Simulation summary

RuVSi in Pnma, #62 was studied in r²SCAN, where its volume equals 13.7 Å³ per atom.